At the MACE-MPA-0 (machine-learned potential) level, tetragonal Sr4CuAuSb2 in P4/mmm shows a shear modulus (Hill average) of 17.95 GPa, a Young's modulus (Hill average) of 45.20 GPa, an elastic constant C11 of 54.01 GPa, an elastic constant C12 of 24.81 GPa, an elastic constant C13 of 15.29 GPa and an elastic constant C33 of 62.82 GPa.